Simulation summary

When an N atom (in C4H14N3Zr; bonded to 2 H and Zr; accepting an H bond from O) of the adsorbed product of the step O-Zr(NMe2)3* + NH3 → O-Zr(NH2)(NMe2)2* + HNMe2 (earlier: Zr(NMe2)4 binds at O-H and loses NMe2 as HNMe2) on (101) surface of α-cristobalite SiO2 with a single-silanol density of 4.9 nm⁻² (surface coverage 0.61 nm⁻²) is calculated with HSE06 ΔSCF on r²SCAN+rVV10 geometries (remark: not checked against measurements; the product may have lower forms), the N 1s chemical shift referenced to the nitrogen atom bonded to 3 H in the free NH3 molecule is -2.16 eV.